{"compound": "OH adsorbed on the clean ZrN(100) surface", "system": "molecular adsorbate, areal density 0.73 nm⁻²", "method": "r2SCAN+rVV10", "remark": "the program warned about an electronic state", "deformation energy of the surface [eV]": 0.58, "deformation energy of the adsorbate [eV]": 0.01, "interaction energy of the deformed adsorbate and surface [eV]": -5.25, "nonlocal dispersion term of the adsorption energy [eV]": -0.06, "zero-point energy change on adsorption [eV]": 0.08, "highest harmonic wavenumber of the adsorbate [cm-1]": 3921}
{"compound": "amorphous gallium zinc oxide with an atomic Ga:Zn ratio of 1:2", "system": "O atom (bonded to 3 Zn; 3.88 Å from the defect) at interstitial H (charge -1; as a hydroxyl; nearest metals Ga at 2.5 Å, Zn at 2.6 Å, Zn at 2.7 Å, Zn at 2.8 Å and Ga at 2.8 Å)", "method": "DFT (r2SCAN)", "remark": "such values missed their lab check; a learned potential made the glass; metals trap two of the electrons, and in HSE06 such forms are almost never as stable as charge +1", "quadrupole coupling C_Q of ¹⁷O [MHz]": 3.87, "field-gradient asymmetry η": 0.79}